r²SCAN ΔSCF predicts that As on Si's site next to Sb on Si's site in diamond cubic Si (Fd-3m) (charge 0, atom: As with 3 Si at 2.35 to 2.36 Å, part of the defect) (remark: such values missed their lab check; one k-point can split like atoms by about 0.3 eV) has a ΔEB(As 3d) relative to As_Si (q = +1) of -1.42 eV, an initial-state term of ΔEB(As 3d) (reference: As on the Si site, defect charge +1) of -1.20 eV and a core-hole screening contribution to the As 3d binding-energy shift with respect to substitutional As_Si with charge +1 of -0.22 eV. ωB97M-V/SMD//B3LYP-D4 with no outer waters predicts that the water-solvated [Ta(O₂)(OH)₃(H₂O)₂] complex (distorted pentagonal bipyramidal, singlet, ligand bound by 2 O; ligand, in any protonation state: peroxide) has an E(HOMO) of -9.438 eV, an energy of the lowest unoccupied molecular orbital (which may be diffuse) of 0.624 eV, a gas-to-solution transfer energy (continuum solvent model) of -262.6 kJ/mol and an electric dipole moment of 20.00 D. r²SCAN+rVV10 gives the reaction Ru(dmbd)(CO)3 → Ru(dmbd)(CO)2* + CO (Ru(dmbd)(CO)3 = tricarbonyl(2,3-dimethylbutadiene)ruthenium) on amorphous HfO2 with 6.7 OH per nm² (1.19 nm² cell) (remark: not checked against measurements; one patch of a glass that a learned potential made; other bonds change too) a ΔE_rxn (separated reactants → adsorbed products) of 0.37 eV, a reaction energy including product desorption, relative to the separated reactants of 0.57 eV and a ΔE_des (gaseous product) of 0.20 eV. DFT-r2SCAN predicts that a Zn atom (bonded to 4 O; 3.94 Å from the defect) at an O vacancy holding two H (charge 0; as two H on metals; the missing O was bonded to 1 In, 1 Ga and 1 Zn; nearest metals Ga at 1.9 Å, Zn at 2.3 Å, In at 2.5 Å, Ga at 2.8 Å and Ga at 3.1 Å) in amorphous InGaZnO₄ (remark: not checked against measurements; a learned potential made the glass; includes a lasting rearrangement of the glass; with the core hole its sign may differ) has an initial-state Zn 1s core-level binding energy shift relative to the Zn average in the defect-free film of 0.04 eV and an initial-state ΔBE(Zn 1s) vs. the same atom without the defect of -0.09 eV. r²SCAN ΔSCF gives a nearest-neighbor F_N–As_N pair in wurtzite GaN (P6₃mc, hexagonal) (charge 0, atom: As with 4 Ga at 2.27 to 2.33 Å, part of the defect) (remark: such values missed their lab check) a ΔEB(As 3d) relative to As_Ga (q = +2) of -5.04 eV, an initial-state term of ΔEB(As 3d) (reference: As on the Ga site, defect charge +2) of -5.04 eV and a core-hole screening contribution to the As 3d binding-energy shift with respect to substitutional As_Ga with charge +2 of 0.00 eV. rev-vdW-DF2//r²SCAN+rVV10 predicts that the reaction [C5H7O2]* + WF6 → F* + [C5H7O2]WF5 at a full inhibitor layer of acetylacetone (enol) (bound by Hacac + NH2* → C5H7O2* + NH3; 3.4 per nm²), less one molecule per cell, on a-Si₃N₄ with 4.3 NH₂/nm² and 4.3 NH/nm² (simulation cell cross-section 1.16 nm²) (remark: not checked against measurements; from a constrained structure, not a true saddle; its edge-sharing tetrahedra may be unusually reactive; one patch of a glass that a learned potential made; the slab has a lower form) has a TS energy relative to separated reactants of 2.19 eV and an activation energy Ea referenced to the adsorbed state of 2.57 eV. RPBE//r²SCAN+rVV10 gives the reaction Zr(NH3)2* + 4 F* → Zr vacancy + ZrF4(NH3)2(g) at a top Zr atom (originally bonded to 6 F) on ZrF₄(100) in the β phase (1.54 nm^2 surface supercell) (remark: not checked against measurements) an energy change on desorption of the etch product of 0.60 eV. B3LYP-D4/C-PCM gives the second transition state in the aqueous cleavage of the Si-H bond of Si(GeH3)(SiH3)(OH)-H (a cluster model of SiGe) by HF2⁻ (3 further explicit waters, etchant at 1 mol/L, associative path; at this point: Si-H breaks and H transfer) a Si–H distance to the leaving group of 1.803 angstrom and a magnitude of the unstable-mode frequency of 316 cm⁻¹. rev-vdW-DF2 gives an adlayer of CO on the Si-terminated (101̄2) surface of TaSi₂ (cell cross-section 1.53 nm^2) (remark: not checked against measurements) an adsorption energy per adsorbate averaged over the adlayer, 0.7 per square nanometre, negative if bound of -1.42 eV, an adsorption energy per adsorbate averaged over the adlayer, 2.0 per square nanometre, negative if bound of -1.39 eV, an adsorption energy per adsorbate averaged over the adlayer, 3.9 per square nanometre, negative if bound of -1.35 eV, an adsorption energy per adsorbate averaged over the adlayer, 5.9 per square nanometre, negative if bound of -1.25 eV, an adsorption energy per adsorbate averaged over the adlayer, 9.8 per square nanometre, negative if bound of -0.91 eV and an adsorption energy per adsorbate averaged over the adlayer, 13.1 per square nanometre, negative if bound of -0.74 eV. B2GP-PLYP-D3(BJ)//ωB97X-D3(BJ) gives the gas-phase dissociative ionization e⁻ + RhCp(CO)(PF3) → RhCp(PF3)⁺ + CO + 2 e⁻ (remark: not checked against measurements) a thermodynamic energy threshold E_thr at 0 K of 9.53 eV. DFT-r2SCAN gives the Naᵢ defect in α-quartz SiO₂ (in the q = +1 charge state) a mean Bader charge per atom for 2 O atoms lying 3.5 Å from the defect center of -1.63 e and a q_Bader(O) for one atom 3.6 Å from the defect center of -1.63 e. ωB97M(2)//PBE0-D3(BJ) gives the gas-phase reaction SnH2 → SnH + H (remark: spin-orbit coupling is treated only roughly) a bond dissociation enthalpy, ΔH_298 of 252.7 kJ/mol. PBEsol + Landauer transport predicts that Co substituting for Al at the Σ5 (210)[001] symmetric tilt grain boundary in L12 Al3Sc (0.89 solute atoms per nm²) (remark: the same calculation in r2SCAN missed its lab check on pure metals' clean boundaries; may not be converged) has a solute-induced increase in specific grain boundary resistance of 0.54 fΩ m², an ASR (area-specific resistance) of 2.02 fΩ m², a mean reflection coefficient for electrons of 53.9 % and an area-normalised Landauer conductance, G/A of 0.2666 ×10¹⁵ S/m². HISS + transition-state theory with a kT/h prefactor predicts that O vacancy close to the GaN(0001)/Al₂O₃ interface (4.8 Å into the amorphous Al2O3 from interface 1, the Ga face, (0001), of GaN against Al2O3, total charge +1, reaction: H in the O vacancy → the vacancy + H on a nearby anion) (remark: one path at one site in one model; not checked against measurements) has a common logarithm of the forward rate coefficient in s⁻¹, with zero-point correction, at 125 °C of -15.5, a common logarithm of the forward rate coefficient in s⁻¹, with zero-point correction, at 400 °C of -3.7, a log10(k_reverse [s⁻¹]) at 125 °C, incl. ZPE of -2.9 and a log10(k_reverse [s⁻¹]) at 400 °C, incl. ZPE of 3.8. transition-state theory on ωB97M(2)//PBE0-D3(BJ) predicts that the gas-phase reaction Be(NMe2)2 → BeH(NMe2) + MeN=CH2 (remark: not checked against measurements; the saddle lies below the separated products) has a lg(k∞/s⁻¹) at T = 200 °C of -5.5, a lg(k∞/s⁻¹) at T = 300 °C of -2.1 and a lg(k∞/s⁻¹) at T = 400 °C of 0.3. HSE06 on r²SCAN+rVV10 geometries predicts that AlN:Sc (41.7 cat%), layered hexagonal structure with the layers fixed flat (in-plane lattice fixed to that of wurtzite (0001) at -2% biaxial strain, one Al₂₈Sc₂₀N₄₈ special quasirandom structure) (remark: not checked against measurements) has a valence band maximum relative to that of the wurtzite film, aligned at the anions of 1.53 eV and an anion-aligned CBM shift from the wurtzite film of -0.88 eV. ωB97X-D3(BJ) gives gaseous SiF3(dmp)⁺ (doublet, rearranged, cation of: (3-dimethylaminopropyl)trifluorosilane) a zero-point vibrational energy of 4.846 eV. r²SCAN ΔSCF on HSE06 geometries predicts that an N atom (bonded to 2 Si at 1.69 Å with an angle of 133°; 1.6 Å into the amorphous Si3N4 from the interface at the N face (000-1) of GaN) in a stack of Si₃N₄ on the polar planes of GaN (remark: atoms' shifts narrowly missed their lab check; one small model of the interface; includes this model's interface dipole) has a N 1s binding energy shift relative to the average inside the GaN layer of -1.09 eV. r²SCAN + SOC predicts that Hf₃Al₃C₅ (P6₃/mmc, hexagonal) (DFT-r2SCAN optimised crystal structure) has a Sharvin conductance per unit area through the (0001) plane of 0.0324 ×10¹⁵ S/m², a Sharvin conductance per unit area through the (101̄0) plane of 0.288 ×10¹⁵ S/m², a Sharvin conductance per unit area through the (112̄0) plane of 0.288 ×10¹⁵ S/m² and a Sharvin conductance per unit area through the (101̄1) plane of 0.287 ×10¹⁵ S/m². ωB97X-D3(BJ) gives gaseous RhH(OAc)2⁺ (doublet, cation of: bis(acetato)hydridorhodium) a stockholder (Hirshfeld) charge on Rh of 0.79 e, a charge from Hirshfeld population analysis on the lone H bound to the central Rh of 0.09 e, a Hirshfeld charge on each acetato ligand of 0.06 e, a Hirshfeld spin on Rh of 0.84, a Hirshfeld spin density on the terminal H of the central Rh atom of -0.01 and a Hirshfeld spin population on each acetato ligand of 0.09. harmonic transition-state theory on rev-vdW-DF2 gives the elementary step C₂H₅* → CH₃* + CH₂* over silicon-terminated ZrSi₂(021) indexed with c < a < b (remark: this method missed its lab check on barriers) a log10 of the forward rate coefficient in s⁻¹ at 200 °C of -10.1, a log10 of the forward rate coefficient in s⁻¹ at 300 °C of -6.0, a log10 of the forward rate coefficient in s⁻¹ at 400 °C of -3.1 and a log10 kb (s⁻¹ per site, unit coverages) at 300 °C of -8.1. transition-state theory on rev-vdW-DF2//r²SCAN+rVV10 gives the reaction AsH3 → AsH2* + H* on unpassivated, adsorbate-free p(2x2) Si₀.₅Ge₀.₅(100) with buckled surface dimers (supercell area 1.22 nm², p_gas = 10 Pa) (remark: this method missed its lab check on sticking probabilities; a lower path may exist; one random arrangement of the alloy) a kB T² d ln k/dT for the reaction from the adsorbed state at 250 °C of 0.23 eV, a log10(k/s⁻¹) from the adsorbed state at 250 °C of 10.3, a log10 of the rate constant of the reverse reaction in s⁻¹ at 250 °C of 3.2 and a log10 of the one-way (forward) rate per site in s⁻¹ at 250 °C, with no reverse reaction of 4.4. DFT-r2SCAN gives NiAl (Pm3̄m, cubic) (shear plane (110), shear direction [001], remaining stresses zero) (remark: past the first instability in r2SCAN) a strain normal to the shear plane at 21% shear strain of 6.3 %, a strain normal to the shear plane at 24.5% shear strain of 7.9 %, a strain normal to the shear plane at 28% shear strain of 9.5 % and a strain normal to the shear plane at 31.5% shear strain of 11.1 %. detailed balance with unit sticking on r²SCAN+rVV10//rev-vdW-DF2 predicts that Ru(chd)(CO)3 adsorbed on Ru(10-11) (chd: 1,3-cyclohexadiene) (remark: the same calculation in rev-vdW-DF2 missed its lab check on binding energies; some starts fell apart, so it may be short-lived) has a log10 k_des(200 °C) in s⁻¹ of -36.5, a log10 k_des(300 °C) in s⁻¹ of -26.7 and a log10 k_des(400 °C) in s⁻¹ of -19.8. r²SCAN+rVV10 predicts that the band of the bend of OH bonded to Sn (6 modes per cell) on hydroxylated rutile SnO2(110), with 4.7 terminal OH and 4.7 bridging OH per nm² (1.3 nm² cell) (remark: such values missed their lab check in r2SCAN+rVV10) has a position of the band's lowest-lying mode in the harmonic approximation of 922 cm⁻¹ and a maximum harmonic wavenumber among the band's modes of 938 cm⁻¹. DFT-r2SCAN gives the polar Pca2₁ phase of HfO₂ with 6.25 cat.% Y and compensating vacancies on 1.56% of O sites (ε_biax = +3%, (111) film, one Hf₃₀Y₂O₆₃ SQS, monodomain, axes: 1 long, 3 along P (P = 0 in fluorite)) (remark: not checked against measurements) an elastic stiffness coefficient c11 (Voigt notation) of 97 GPa, an elastic stiffness coefficient c22 (Voigt notation) of 323 GPa, an elastic stiffness coefficient c33 (Voigt notation) of 328 GPa, an elastic stiffness coefficient c23 (Voigt notation) of 69 GPa, an elastic stiffness coefficient c13 (Voigt notation) of -15 GPa and an elastic stiffness coefficient c12 (Voigt notation) of 7 GPa. r²SCAN on HSE06 geometries gives the Cr_Ga defect in β-Ga₂O₃ (C2/m, monoclinic) (charge +1, spin 1, on the Ga site with 6 O at a mean 2.00 Å, about Cs symmetry, nucleus: Ga with 4 O at 1.83 to 1.86 Å, 3.33 Å from the atom with the most spin, mean of 2 alike) (remark: the isotropic part lacks core polarization; in a test radical the isotropic part was over 25% off the all-electron value) an isotropic hf interaction constant a of ⁶⁹Ga of 24.5 MHz and a ⁶⁹Ga anisotropic hyperfine parameter b (A∥ = a + 2b) of 1.37 MHz. DFT-PBEsol gives Sr-doped rock-salt MgO (4 Sr replacing Mg in 16 formula units) (single SQS, zero stress, space group Cm, pseudocubic a ≤ b ≤ c) (remark: not checked against measurements; its symmetry isn't settled; includes local shifts around the defects) an average polar shift of Mg in the a direction of 0.008 angstrom, a b component of the average Mg polar displacement of 0.008 angstrom and a mean polar off-centring of magnesium along the c axis of 0.047 angstrom. transition-state theory on r²SCAN+rVV10 predicts that tricarbonyl(trimethylenemethane)ruthenium adsorbed on a full inhibitor layer of butylamine (bound by BuNH2 → C4H10N* + ½ H2; 6.1 per nm²) on clean Cu(111) (supercell area 1.48 nm², p_gas = 10 Pa) (remark: not checked against measurements; with estimated vibrations) has a log10 of the equilibrium fractional coverage by the intact molecule at 250 °C, ignoring reactions of -11.4. DFT (LDA) predicts that Zn-Hf co-doped wurtzite GaN with 8.33% Zn and 8.33% Hf on the cation sites ((0001) thin film under 0% biaxial strain, one quasirandom Ga₄₀Zn₄Hf₄N₄₈ supercell) (remark: not checked against measurements) has a c-axis longitudinal acoustic velocity with piezoelectric stiffening of 7.24 km s⁻¹. RPBE//rev-vdW-DF2 predicts that NH2N adsorbed on Mo(110) (remark: the same calculation in rev-vdW-DF2 missed its lab check) has a formation energy relative to NH₃(g) and H₂(g) of 0.54 eV. HSE06 on r²SCAN+rVV10 geometries predicts that AlN:Sc (33.3 cat%), layered hexagonal structure with the layers fixed flat (in-plane lattice fixed to that of wurtzite (0001) at 0% biaxial strain, one Al₃₂Sc₁₆N₄₈ special quasirandom structure) (remark: not checked against measurements) has a valence band maximum relative to that of the wurtzite film, aligned at the anions of 1.46 eV and an anion-aligned CBM shift from the wurtzite film of -0.63 eV.